Q: What does PBEsol0 give for Cd₂Zn₄S₃Se₃ in Cm?
A: The calculated band gap is 2.67 eV.